Q: What does rVV10 give for AgCuCs$_{2}$Po$_{2}$ (#115) (remark: doubtful: it includes the strain energy of another functional's geometry)?
A: The mixing enthalpy with respect to P4/nmm CsAgPo and P4/nmm CsCuPo is 16.25 meV/atom.

Task: estimate the r²SCAN+D3(BJ)-ATM result for Ag$_{3}$CuCs$_{4}$Po$_{4}$ (#121) (remark: doubtful: the cell and its end members may not have kept one structure).
Answer: mixing enthalpy with respect to P4/nmm CsAgPo and P4/nmm CsCuPo 6.378 meV/atom

Q: What does HSE06 give for AgCu$_{3}$Cs$_{4}$Po$_{4}$ (#121) (remark: doubtful: it includes the strain energy of another functional's geometry)?
A: The mixing enthalpy with respect to P4/nmm CsAgPo and P4/nmm CsCuPo is 5.074 meV/atom.